* MnNi3Te3Se (R3m, rhombohedral): LDA (remark: doubtful: it includes the strain energy of another functional's geometry) MnNi3Se4–MnNi3Te4 mixing energy (P-43m endmembers as reference) 9.039 meV atom⁻¹